DFT results

BiPS4 (I-4) by PET-OMAD-S+D3(BJ) (machine-learned potential) => wavenumber of the lowest-lying optical phonon at the Brillouin zone centre (negative if imaginary) 52.39 cm^-1